{"compound": "unsupported 6-cation-layer HfO2 (111) slab cleaved from the monoclinic P21/c phase", "system": "nothing adsorbed on either face", "method": "r2SCAN+rVV10", "remark": "not checked against measurements", "effective coordination number (ECoN) of cation layer 1, counted from the surface (average of the two surfaces)": 5.6, "effective coordination number (ECoN) of cation layer 2, counted from the surface (average of the two surfaces)": 6.7, "effective coordination number (ECoN) of cation layer 3, counted from the surface (average of the two surfaces)": 6.7}
{"compound": "substrate-free ZrO2 film with a thickness of 8 cation layers, cut parallel to the (011) plane of the polar Pca21 crystal", "system": "polar c direction, ε∥ = -3% (biaxial), each 36 Å² cell carrying 1 extra OH⁻ on its positive surface and 1 extra H⁺ on its negative surface", "method": "r2SCAN+rVV10", "remark": "not checked against measurements; it may have no barrier to the lower form; only metastable", "effective CN in cation plane 1, counted from the surface toward which the polarization points": 5.5, "effective CN in cation plane 2, counted from the surface toward which the polarization points": 6.5, "effective CN in cation plane 3, counted from the surface toward which the polarization points": 6.8, "effective CN in cation plane 4, counted from the surface toward which the polarization points": 6.6, "effective CN in cation plane 5, counted from the surface toward which the polarization points": 6.9, "effective CN in cation plane 6, counted from the surface toward which the polarization points": 6.9}
{"compound": "a free-standing (011) film of 12 cation layers cut from non-polar orthorhombic (Pbcn) Hf0.5Zr0.5O2", "system": "indexed on a 4.9 × 5.7 × 5.2 Å cell, Hf and Zr in alternate planes, bare", "method": "r2SCAN+rVV10", "remark": "not checked against measurements", "ECN of cation layer 1 from the higher-vacuum-level face": 4.5, "ECN of cation layer 2 from the higher-vacuum-level face": 5.6, "ECN of cation layer 3 from the higher-vacuum-level face": 5.9, "ECN of cation layer 4 from the higher-vacuum-level face": 5.8, "ECN of cation layer 5 from the higher-vacuum-level face": 5.8, "ECN of cation layer 6 from the higher-vacuum-level face": 5.8}